Simulation summary

* low quartz (silica), phosphorus-hydrogen pair (P_Si–H_i), charge -1, spin 1/2, about C1 symmetry, nucleus: O with 2 Si at 1.61 Å, 3.78 Å from the atom with the most spin: r2SCAN on HSE06 geometries (remark: this charge is never the stable one) e²qQ/h for ¹⁷O -5.21 MHz, Voronoi spin population of the atom 0.015 electrons
* magnesium oxide (MgO) in Fm-3m, vacancy-hydrogen pair (V_Mg–H_i), charge +1, spin 1, about Cs symmetry, nucleus: O with 5 Mg at 2.05 to 2.09 Å, 3.03 Å from the atom with the most spin, mean of 2 alike: r2SCAN on HSE06 geometries (remark: HSE06, which gave the structure, may spread the hole too far) e²qQ/h for ¹⁷O -1.93 MHz, Voronoi spin population of the atom 0.148 electrons
* monoclinic HfO2 in P21/c, interstitial W, charge -3, spin 1/2, about C1 symmetry, nucleus: O with 4 Hf at 2.18 to 2.29 Å and 1 W at 2.23 Å, 2.23 Å from the atom with the most spin: r2SCAN on HSE06 geometries (remark: this charge is never the stable one) e²qQ/h for ¹⁷O -1.75 MHz, Voronoi spin population of the atom 0.029 electrons
* rutile titanium dioxide in P4_2/mnm, oxygen–titanium divacancy (V_O–V_Ti), charge -1, spin 1/2, about C1 symmetry, nucleus: O with 3 Ti at 1.95 to 1.98 Å, 2.45 Å from the atom with the most spin: r2SCAN on HSE06 geometries (remark: this charge is never the stable one) e²qQ/h for ¹⁷O 1.48 MHz, Voronoi spin population of the atom 0.129 electrons
* disilicon dinitride oxide (Si2N2O) in Cmc2_1, copper substituting for silicon, charge -2, spin 1/2, about C1 symmetry, nucleus: O with 1 Si at 1.57 Å and 1 Cu at 1.85 Å, 1.85 Å from the atom with the most spin: r2SCAN on HSE06 geometries e²qQ/h for ¹⁷O -2.84 MHz, Voronoi spin population of the atom 0.070 electrons
* zirconium silicate (ZrSiO4) in I4_1/amd, oxygen vacancy, charge -1, spin 1/2, about Cs symmetry, nucleus: O with 1 Si at 1.61 Å and 2 Zr at 2.21 to 2.26 Å, 2.26 Å from the atom with the most spin: HSE06 hybrid DFT (remark: the sign means little, as η is near 1) e²qQ/h for ¹⁷O 2.77 MHz, η_Q 0.92
* tetragonal strontium titanate in I4/mcm, magnesium substituting for titanium, charge -1, spin 1/2, about C1 symmetry, nucleus: O with 2 Ti at 1.88 to 2.03 Å and 2 Sr at 2.63 to 2.66 Å, 2.77 Å from the atom with the most spin: r2SCAN on HSE06 geometries (remark: this charge is never the stable one; some of the distortion may be the host's own) e²qQ/h for ¹⁷O -1.07 MHz, Voronoi spin population of the atom 0.023 electrons
* IGZO (InGaZnO4) in P2/m, aluminum-nitrogen pair (Al_Zn–N_O), Ga and Zn ordered in rows, charge +1, spin 1/2, on the O site with 2 Ga and 2 Zn at a mean 2.03 Å, about Cs symmetry, nucleus: O with 2 Ga at 1.89 to 2.17 Å and 2 Zn at 1.96 to 1.99 Å, 2.81 Å from the atom with the most spin, mean of 2 alike: HSE06 hybrid DFT (remark: the sign means little, as η is near 1) e²qQ/h for ¹⁷O 2.50 MHz, η_Q 1
* bixbyite indium oxide, iron substituting for indium, charge +2, spin 3/2, on the In site with 6 O at a mean 2.18 Å, about S6 symmetry, nucleus: O with 4 In at 2.11 to 2.25 Å, 4.02 Å from the atom with the most spin, mean of 6 alike: r2SCAN on HSE06 geometries e²qQ/h for ¹⁷O 1.74 MHz, Voronoi spin population of the atom 0.003 electrons
* hafnon (hafnium silicate), oxygen vacancy, charge -3, spin 1/2, about Cs symmetry, nucleus: O with 1 Si at 1.78 Å and 2 Hf at 2.05 to 2.17 Å, 3.79 Å from the atom with the most spin, mean of 2 alike: r2SCAN on HSE06 geometries (remark: the state is in doubt) e²qQ/h for ¹⁷O 2.31 MHz, Voronoi spin population of the atom 0.016 electrons
* alpha-alumina in R-3c, oxygen vacancy, charge +1, spin 1/2, about C2 symmetry, nucleus: O with 4 Al at 1.84 to 1.99 Å, 1.84 Å from the atom with the most spin, mean of 2 alike: r2SCAN on HSE06 geometries e²qQ/h for ¹⁷O 2.44 MHz, Voronoi spin population of the atom 0.015 electrons
* m-zirconia, nitrogen substituting for oxygen, charge 0, spin 1/2, on the O site with 3 Zr at a mean 2.09 Å, about C1 symmetry, nucleus: O with 3 Zr at 2.05 to 2.16 Å, 2.83 Å from the atom with the most spin: r2SCAN on HSE06 geometries (remark: this charge is never the stable one) e²qQ/h for ¹⁷O -0.65 MHz, Voronoi spin population of the atom 0.034 electrons
* wurtzite zinc oxide, platinum substituting for zinc, charge +1, spin 1/2, about Cs symmetry, nucleus: O with 3 Zn at 1.96 to 1.98 Å and 1 Pt at 2.21 Å, 2.21 Å from the atom with the most spin: r2SCAN on HSE06 geometries e²qQ/h for ¹⁷O -3.82 MHz, Voronoi spin population of the atom 0.233 electrons